Calculated properties

crystal, case, theory, remark, (+2/+1) charge transition level above the VBM of amorphous InGaZnO₄ [eV], (+1/0) charge transition level above the VBM of amorphous InGaZnO₄ [eV]
"near-interfacial V_O in model 2 of an amorphous SiO₂/InGaZnO₄ bilayer, both layers amorphous", "depth in a-SiO₂ = 1.8 Å, relative to interface 2", TASK, one site in one model; a metastable level in HSE06; the same calculation in HSE06 missed its lab check, 2.43, 1.25